gas-phase reaction Al(iPr-amd)I2 → Al(CH3)I2 + CH3CH(CH3)NC(CH3)NCHCH3, iPr-amd: N,N'-diisopropylacetamidinate
functional: PBE0-D3(BJ)
remark: a bond opens before this saddle, over an unknown barrier
imaginary frequency of the transition state (magnitude): 436 cm-1
breaking C–C bond length in the transition state: 1.993 Å
breaking Al-N bond distance at the TS: 2.973 Å
TS Al···C distance (bond formation): 2.113 Å

isolated neutral Cu–La atom pair, lowest electronic state found, relative to the separate atoms
functional: scalar-relativistic PBE0
remark: not checked against measurements
interaction energy at a separation of 2.2 Å: -1.031 eV

cleavage of the Sn–O bond in the tin-oxo resist model cluster Sn(OH)3-OSn(OH)2CH3 by aqueous H3PO4, 3 further explicit waters, etchant at 1 mol/L, a path on which the metal first binds the new group
functional: LC-ωPBE-D3(BJ)/SMD//B3LYP-D4
remark: this method missed its lab check; no saddle was found, so a constrained structure stands in for it; in ωB97M-V/SMD it lies below a neighboring minimum, so is no barrier from that side; includes the metal's uptake of water; the metal may hold too few waters; forms with a further bridge, which can be much lower, were left out
ΔG of TS2 vs. separated reactants (Sn–O cleavage, 25 °C): -37.2 kJ/mol

Si(110) surface with each topmost Si atom capped by one hydrogen atom, reaction Si-H* + SiHCl3 → Si-SiHCl2* + HCl, 1.25 nm² cell
functional: HSE06-D3(BJ)//r2SCAN+rVV10
remark: r2SCAN+rVV10 missed its lab check on barriers
Ea from the adsorbed state: 2.44 eV
apparent activation energy relative to the separated reactants: 2.04 eV

elementary step SiClI2* → SiClI* + I* at the Co/Si-terminated (100) surface of CoSi
functional: harmonic transition-state theory on optB88-vdW//rev-vdW-DF2
remark: the same calculation in rev-vdW-DF2 missed its lab check on barriers
log10 of the forward rate constant in s⁻¹ at 200 °C: 10.5
log10 of the forward rate constant in s⁻¹ at 300 °C: 10.9
log10 of the forward rate constant in s⁻¹ at 400 °C: 11.1
base-10 logarithm of the per-site reverse rate constant in s⁻¹ at 300 °C and unit coverages: 11.0

HCl-adsorbed bixbyite In2O3(111) (6.8 HCl/nm², initially bare), 1.78 nm² cell
functional: r2SCAN+rVV10
remark: a rebuilt layer, which a real surface needn't reach; from a provisional projection
ICOHP_avg,before of retained In–O back bonds for surface In that ends up bonded to 1 added Cl: -3.83 eV
mean ICOHP of remaining indium–oxygen back bonds after the modification at surface In attached to 1 added Cl: -3.54 eV

NiSi-on-NiSi(111) thermal ALD (Ni/Si-terminated starting surface, Ni(CH2CHCH2)2 pulse then SiH4 pulse), doses: 10 Pa for 2 s then 100 Pa for 10 s, with 5 s purges
functional: a mean-field microkinetic model on rev-vdW-DF2 (worse than guessing on published processes)
remark: this model missed its lab check; growth from the precursor alone may be false; the model has no sink for the precursor's carbon, so any that stays limits growth; unlimited, CVD-like growth from an endless supply of gas, off the film's composition, with solid C favoured; the amount may depend on the film's assumed reach; the precursor alone deposits more if its residues can form a compound
net growth per cycle (GPC) of Ni at 400 °C: 48 atoms/nm²
net growth per cycle (GPC) of Si at 400 °C: 96 atoms/nm²

interstitial O in amorphous InGaZnO4, at a site where it rests at charge 0 as a peroxide ion, with O bonded to Zn at 2.05 Å, Ga at 2.07 Å, and O bonded to Ga at 1.95 Å, Zn at 2.10 Å, In at 2.28 Å
functional: HISS
remark: a learned potential made the glass; not checked against measurements, and a related check on crystals missed; one site in one model
(0/2-) charge transition level below the CBM: 1.57 eV
(0/2-) charge transition level above the VBM: 1.69 eV

amorphous In-Ga-Zn oxide (In:Ga:Zn = 2:1:2), O atom (neighbours Zn at 1.90 Å (which has 4 O), Zn at 2.05 Å (4 O), In at 2.14 Å (6 O); 2.98 Å from the defect) at an O vacancy (charge +2; the missing O was bonded to 1 In, 1 Ga and 1 Zn; nearest metals Zn at 2.3 Å, Ga at 2.7 Å, In at 3.0 Å, In at 3.1 Å and Ga at 3.4 Å), 1 eV broadening, energy scale calibrated to ZnO's measured peak
functional: r2SCAN with half a core hole
remark: such values missed their lab check; a learned potential made the glass
O K-edge XANES onset energy at σ = 0.25 Mb: 531.18 eV
centroid energy of the O K-edge absorption spectrum between 528 and 548 eV: 538.17 eV
O K-edge XAS peak position (1st of 3 peaks): 534.9 eV
absorption peak position E_peak at the O K edge (peak 2 of 3): 537.1 eV
photon energy at the 3rd of 3 O K-edge absorption maxima: 542.3 eV

low quartz (SiO2), magnesium incorporated on the silicon sublattice (MgSi), charge -1, spin 1/2, about C1 symmetry, nucleus: Si with 4 O at 1.60 to 1.62 Å, 3.5 Å from the atom with the most spin
functional: PBEsol on HSE06 geometries
remark: HSE06, which gave the structure, may spread the hole too far
spin density integrated over the atom's Voronoi cell: 0.000 electrons

CH3OH* → CH2OH* + H* on Ir(111) already carrying 13.6 × 10¹⁴ F adatoms/cm², 1.03 nm² cell
functional: optB88-vdW//rev-vdW-DF2
remark: the same calculation in rev-vdW-DF2 missed its lab check on clean surfaces' barriers
activation energy (Ea) relative to the adsorbed reactant state: 0.78 eV
Ea,rev (from separately adsorbed products): 0.66 eV
ΔETS relative to the clean surface (gas-phase reference for both): -1.35 eV

gas-phase reaction ReO3(NEtMe) → ReO3 + NEtMe
functional: ωB97M-V//PBE0-D3(BJ)
remark: not checked against measurements
DH_298 (bond dissociation enthalpy): 340.7 kJ/mol
ΔG (298 K, 1 bar): 285 kJ/mol
ΔG (500 K, 1 bar): 246 kJ/mol
ΔG (700 K, 1 bar): 209 kJ/mol